| Crystal | Symmetry | System | Theory | Remark | Result |
|---|---|---|---|---|---|
| the gas-phase reaction HfFCl3 → HfFCl2 + Cl | - | - | PBE0-D3(BJ) | - | Hf-Cl distance to the leaving ligand in the reactant 2.309 Å; total Wiberg-Mayer bond order to the leaving ligand 1.06; relaxed force constant of the bond that breaks 261 N/m; Bader charge on the leaving ligand in the reactant -0.62 e; electronic dissociation energy to unrelaxed fragments 531 kJ/mol |
| amorphous indium gallium zinc oxide with an atomic ratio of In:Ga:Zn = 3:2:1 | - | O atom (bonded to 1 In and 2 Ga; 2.86 Å from the defect) at an O vacancy (charge 0; the missing O was bonded to 2 In and 1 Ga; nearest metals In at 1.8 Å, In at 2.3 Å, Ga at 2.6 Å, Ga at 3.0 Å and Ga at 3.3 Å) | r2SCAN | not checked against measurements; a learned potential made the glass; it may ionize in a larger cell; with the core hole its sign may differ | initial-state O 1s binding-energy shift (relative to its element's mean in the defect-free film) 0.55 eV; initial-state O 1s binding-energy shift (relative to the same atom without the defect) 0.34 eV |
| TiN(111), with a full layer of O in the places of the next N, and H on one O in three | - | reaction Mo(MeCp)(CO)2(NO) → Mo(MeCp)(CO)(NO)* + CO (Mo(MeCp)(CO)2(NO) = dicarbonyl(methylcyclopentadienyl)(nitrosyl)molybdenum), 0.93 nm² cell, gas at 10 Pa | transition-state theory on rev-vdW-DF2//r2SCAN+rVV10 | this method missed its lab check on sticking probabilities; with estimated vibrations | log10 of the net rate per site in s⁻¹, ignoring competing reactions (150 °C) -14.3; log10 of the net rate per site in s⁻¹, ignoring competing reactions (250 °C) -11.9; log10 of the net rate per site in s⁻¹, ignoring competing reactions (350 °C) -10.3; log10 of the net rate per site in s⁻¹, ignoring competing reactions (450 °C) -9.1 |
| a-InGaZnO4 cooled at a rate of 270 × 10¹² K/s | - | Ga atom (bonded to 4 O; 2.26 Å from the defect) at interstitial H (charge -1; as a hydroxyl; nearest metals Ga at 2.3 Å, Ga at 2.3 Å, Zn at 2.4 Å, Zn at 2.5 Å and In at 3.2 Å) | r2SCAN | not checked against measurements; a learned potential made the glass; metals trap two of the electrons, and in HSE06 such forms are almost never as stable as charge +1; includes a lasting rearrangement of the glass; without the cell's charged background, about 0.2 eV higher per unit of positive charge; with the core hole its sign may differ | initial-state Ga 1s binding-energy shift (relative to its element's mean in the defect-free film) -0.26 eV; initial-state Ga 1s binding-energy shift (relative to the same atom without the defect) 0.17 eV |
| gas-phase dissociative attachment (e + Si(CF3)F → CF3⁻ + SiF) | - | - | PBE0-D3(BJ)//ωB97X-D3(BJ) | not checked against measurements | thermochemical threshold energy at 0 K 1.32 eV |
| La-doped ferroelectric orthorhombic ZrO2 (Pca2_1, 12.5% of cation sites) with charge-compensating vacancies on 3.12% of the O sites and the dopants successively filling adjacent cation planes perpendicular to the a axis | - | no applied stress, Zr28La4O62 model cell, single-domain crystal, axis convention: 1 the longest axis, 3 parallel to P on the fluorite-referenced branch | r2SCAN+rVV10 | not checked against measurements; a more distorted form of the stress-free polar phase is lower | elastic constant C11 274 GPa; elastic constant C22 321 GPa; elastic constant C33 356 GPa; elastic constant C23 124 GPa; elastic constant C13 103 GPa; elastic constant C12 117 GPa |
| Al2O3 | - | recoiling O atom, corundum structure, bonded to 4 Al, 190-atom cell at 0 K, kicked about 3° off [-1010], 48° from pointing at a bonded neighbour, on a line that passes 0.1 Å from the O atom 2.5 Å ahead, one trajectory after a recoil of 22.6 eV | r2SCAN molecular dynamics | - | kinetic energy of the struck atom (at 2.73 fs) 20.55 eV; kinetic energy of the struck atom (at 4.1 fs) 17.93 eV; kinetic energy of the struck atom (at 5.51 fs) 14.44 eV; kinetic energy of the struck atom (at 8.67 fs) 7.69 eV; kinetic energy of the struck atom (at 12.81 fs) 3.80 eV; kinetic energy of the struck atom (at 19.51 fs) 1.14 eV |
| bare (010) surface of NiSi (space group Pnma, b < a and b < c) | - | C atom (in C4F5; bonded to F and 2 C, and to Si of the surface) of reacted hexafluorobutadiene (split into C4F5 (on Ni and Si) and F (on Si)), coverage = 0.89/nm2 | r2SCAN ΔSCF on r2SCAN+rVV10 geometries | not checked against measurements; the thin slab distorts; the surface is metastable, as it has a lower form; other products may be lower | core-level C 1s binding-energy shift (relative to C bonded to 2 C and F in gaseous C4F6, after adding the adsorbate-free surface's work function) -3.72 eV; initial-state part of the C 1s shift (relative to C bonded to 2 C and F in gaseous C4F6, after adding the adsorbate-free surface's work function) -0.70 eV; final-state (screening) part of the C 1s shift (relative to C bonded to 2 C and F in gaseous C4F6, after adding the adsorbate-free surface's work function) -3.02 eV |
| P42/nmc tetragonal HfO2, Al on 12.5% of cation sites, compensating O vacancies on 3.12% of O sites | - | in-plane lattice fixed to the polar phase's (111) plane at -2% biaxial strain, most stable orientation of this phase, one Hf28Al4O62 special quasirandom structure | LDA | the same calculation in r2SCAN+rVV10 missed its lab check; the tetragonal cell is distorted, and is tetragonal only on average | mean static permittivity (at fixed strain) 23.6; static permittivity normal to the film (at fixed strain, with its fourfold axis at about 55° to the film's normal) 25.2; lowest principal static permittivity (at fixed strain) 18.2; middle principal static permittivity (at fixed strain) 25.5; highest principal static permittivity (at fixed strain) 27.3 |
| electron-impact fragmentation of WOBr2 gas into the cation WOBr⁺ and the atomic anion Br⁻ | - | - | CCSD(T)//ωB97X-D3(BJ) | not checked against measurements; some of this molecule's thresholds have a large triples correction; a ground state's spin is unsure | thermochemical threshold energy at 0 K 9.11 eV |
| [VO(OH)2(H2O)2] = [VO(OH)3(H2O)]⁻ + H⁺ in aqueous solution | - | - | ωB97M-V/C-PCM//B3LYP-D4 with no outer waters and a literature proton hydration energy | the same calculation in ωB97M-V/SMD missed its lab check | pKa at 25 °C 6.0 |
| Ir(CH2CHCH2)2 on Ir(211) | - | - | r2SCAN+rVV10//rev-vdW-DF2 | the same calculation in rev-vdW-DF2 missed its lab check | formation energy (against Ir(s), CH4(g) and H2(g)) 3.19 eV |
| amorphous In-Ga-Zn oxide (In:Ga:Zn = 5:1:6) | - | Ga atom (bonded to 4 O at 1.82 to 1.89 Å), defect-free, quenched sample 1 | r2SCAN | such values missed their lab check; a learned potential made the glass | quadrupole coupling C_Q of ⁷¹Ga -20.0 MHz; field-gradient asymmetry η 0.25 |
| densified amorphous SiO2 | - | reaction Si-O + HF → Si-F + H-O of one molecule with one Si-O bond, at one 1.64 Å bond picked for a low product, with the attacked Si bonded to 4 O, and the leaving O to 2 Si at an angle of 123° to the bond, before the molecule comes | r2SCAN+rVV10 | the glass is a bond-switching model | Bader charge of the attacked Si 3.26 e; Bader charge of the leaving O -1.62 e |
| reaction NbF5(g) + 9/2 SiH3N(CH3)2(g) → NbSi2(s) + 9/2 CH3NCH2(g) + 5/2 SiF2(g) + 9 H2(g) | - | - | optB88-vdW//rev-vdW-DF2 | this method missed its lab check, putting depositions too far uphill | electronic reaction energy 7.11 eV; reaction free energy with each gas at 1 bar (200 °C) -0.42 eV; reaction free energy with each gas at 1 bar (300 °C) -1.75 eV; reaction free energy with each gas at 1 bar (400 °C) -3.08 eV |
| Hf(NEt2)4 adsorbed on Mo(110), with half a layer of O in threefold hollows (2×1) | - | coverage 0.55 per nm², reacted: split into HfC12H30N3 (on O) and C4H10N (on Mo), 1 Hf-N bond opened | vdW-DF2 | not checked against measurements; the product may have another structure in this method; other products may be lower | reactive adsorption energy from the gas (negative if exothermic) -1.84 eV |
| Ca-doped polar orthorhombic Hf0.5Zr0.5O2 (Pca2₁) with Ca on 9.38% of cation sites and charge-compensating vacancies on 4.69% of O sites | - | 0 GPa, one Zr15Hf14Ca3O61 quasirandom supercell, spatially uniform +P to −P switching, cross-plane oxygen motion through Pbcm | r2SCAN | not checked against measurements; a more distorted form of the stress-free polar phase is lower | switching barrier 133.9 meV per formula unit; energy of the reversed state relative to the start, with the dopants left in place -8.1 meV per formula unit; spontaneous polarization (half the charge switched along c) 72.2 μC/cm² |
| WTe2 | Pmn21 | r2SCAN structure, axes a < b < c | r2SCAN + Boltzmann transport with a constant relaxation time | this method missed its lab check on Hall coefficients for a constant mean free path; without dispersion, so weakly bound layers or chains may lie too far apart; its Fermi surface is small, so slight doping could change this greatly; so anisotropic that a polycrystal's value can lie far from the mean | ordinary weak-field Hall coefficient at 295 K (negative if electron-like) (field along a) -175 ×10⁻¹⁰ m³/C; ordinary weak-field Hall coefficient at 295 K (negative if electron-like) (field along b) -202 ×10⁻¹⁰ m³/C; ordinary weak-field Hall coefficient at 295 K (negative if electron-like) (field along c) -170 ×10⁻¹⁰ m³/C; ordinary weak-field Hall coefficient at 295 K (negative if electron-like) (averaged over directions) -182 ×10⁻¹⁰ m³/C |
| monoclinic HfZrO4 (HZO) | Pc | fluorine atom occupying an oxygen lattice site, ordered alloy, lowest-energy configuration for each charge state | HSE06 | not checked against measurements | change in formation energy at a hydrostatic volume change of -1.5% (charge +1, Fermi level at the valence band top) 12 meV; change in formation energy at a hydrostatic volume change of +1.5% (charge +1, Fermi level at the valence band top) -17 meV; change in formation energy at -2% biaxial strain in the (001) plane (charge +1, Fermi level at the valence band top) 24 meV; change in formation energy at +2% biaxial strain in the (001) plane (charge +1, Fermi level at the valence band top) -38 meV; change in formation energy at -1% strain under uniaxial stress along [100] (charge +1, Fermi level at the valence band top) 26 meV; change in formation energy at +1% strain under uniaxial stress along [100] (charge +1, Fermi level at the valence band top) -25 meV |
| aqueous [AsCl(OH)2] | - | trigonal pyramidal, singlet | ωB97M-V/SMD//B3LYP-D4 with no outer waters | - | HOMO energy -10.380 eV; LUMO energy (may be a diffuse state) 0.858 eV; continuum solvation energy -65.9 kJ/mol; dipole moment 3.03 D |
| gaseous NbI4 | - | 10 Pa in N2 diluent (100 Pa) | unimolecular rate theory on ωB97M-V//PBE0-D3(BJ) | this method missed its lab check on main-group rates; unsure, as CCSD(T) disagrees | log10 of an upper bound on the total one-step unimolecular decomposition rate in s⁻¹ (100 °C) -17.8; log10 of an upper bound on the total one-step unimolecular decomposition rate in s⁻¹ (200 °C) -11.1; log10 of an upper bound on the total one-step unimolecular decomposition rate in s⁻¹ (300 °C) -6.9; log10 of an upper bound on the total one-step unimolecular decomposition rate in s⁻¹ (400 °C) -4.1; temperature at which an upper bound on the total one-step unimolecular decomposition rate reaches 0.01 s⁻¹ 505 °C |
| RuCl(CO) adsorbed on C-precovered (5.6 nm⁻²) Al-terminated RuAl(100) | - | surface cell area 1.07 nm² | rev-vdW-DF2 | this method missed its lab check on clean surfaces; the surface itself rearranges; the layer rearranges into a higher form than its reference, and a lower one may exist | formation energy (against Ru(s), CH4(g), H2O(g), HCl(g) and H2(g)) 0.06 eV; change in adsorption energy from the clean surface (positive if weaker) -0.15 eV |
| single gas-phase pair of neutral Al and Ba atoms | - | energy: CM frame, scattering: classical, potential: repulsive part, state: lowest found | scalar-relativistic CCSD(T) | not checked against measurements | momentum-transfer cross section (at 100 eV) 4.63 Å²; momentum-transfer cross section (at 300 eV) 2.54 Å²; momentum-transfer cross section (at 1000 eV) 1.25 Å² |
| W (110), bare | - | reaction Hf(OiPr)4 → C12H27HfO4* + H* (by C-H scission; Hf(OiPr)4 = tetraisopropoxohafnium) at a full inhibitor layer of acetic acid (bound by AcOH → C2H3O2* + ½ H2; 7.4 per nm²), 1.48 nm² surface unit cell, gas-phase pressure of 10 Pa | transition-state theory on optB88-vdW//r2SCAN+rVV10 | not checked against measurements; from a constrained structure, not a true saddle; the inhibitors move aside, over an unknown barrier; with estimated vibrations | Arrhenius activation energy of the reaction from the adsorbed state (250 °C) 4.33 eV; log10 of the rate constant of the reaction from the adsorbed state in s⁻¹ (250 °C) -32.0; log10 of the reaction probability per collision (250 °C) -41.8 |